1. H-covered Si(110), reaction BCl3(g) + H* → BCl2* + HCl(g) (exchange with a surface group; the two bonds swap partners) at a surface Si atom, 1.25 nm² cell: r2SCAN+rVV10 d(B–Si) at the TS (bond formed) 2.21 Å, d(Cl–H) at the TS (bond formed) 1.56 Å, TS bond length of the Si–H bond that is cleaved 2.00 Å, TS bond length of the B–Cl bond that is cleaved 2.33 Å, lower bound on the imaginary frequency of the transition state 741 1/cm